With rMS-RPBEl, we obtain for CrPd3 (space group I4/mmm) (-2.4% biaxial strain in the (001) plane) (remark: doubtful) an atomic volume of 14.4 Å^3/atom.
With PBEsol, we obtain for Ru8Ga (space group I4/mmm) an atomic volume of 13.5 Å^3/atom.